Simulation summary

Q: What does DFT-LDA give for CdAlPSe [R3m]?
A: The electron effective mass is 0.12 m0.

Q: What does DFT-LDA give for Ga₂BP₃ [Imm2]?
A: The volume per atom is 16.7 Å3/atom.